At the DD-RSH-CAM level, Cu on Ta's site in B-Ta2O5 in C2/c (remark: less sure for a partly filled d or f shell; a charge may not be stable; the carriers may be the host's own; this method missed its lab check) shows a (3+/4+) transition level above the valence band of 1.17 eV and a (3+/4+) transition level below the conduction band of 4.49 eV.
At the r²SCAN on r²SCAN+rVV10 geometries level, a surface O atom (bonded to H and Zn, and to Si of the adsorbate; donating an H bond to O; 0.1 Å above the adsorbate-free surface's top heavy atom) beside reacted SiH2I2 (split into SiH2 (on O), I (on Zn) and I (on In)) on amorphous InGaZnO4 with 6.9 OH per nm² (coverage 0.86 per nm²) (remark: one small patch, and a learned potential made the glass; the surface is metastable, as it has a lower form; other products may be lower) shows a ground-state q_Bader(O) of -1.49 e and a Bader atomic charge q(O) in the core-hole final state, hole charge counted of -0.89 e.
According to r²SCAN+rVV10, the reaction Si-O + NH3 → Si-NH2 + H-O of one molecule with one Si-O bond in amorphous Al2SiO5 (mean over 3 typical bonds) (remark: this method missed its lab check on reaction energies; a learned potential made the glass; the search is unsure in glasses with a metal; at some sites the attacked bond doesn't fully break) has a net reaction energy E_rxn (reference: molecule in vacuum and empty glass matrix, negative values favorable) of 1.21 eV.
At the HSE06 on r²SCAN+rVV10 geometries level, polar orthorhombic (Pca2_1) ZrO2, Gd on 6.25% of cation sites, Ce on 3.12% of cation sites, compensating O vacancies on 1.56% of O sites (zero stress, single Zr29Gd2CeO63 SQS cell, homogeneous polarization switching with polar and spacer layers interchanged) (remark: 4f levels left out) shows a calculated band gap (at the transition state) of 3.81 eV.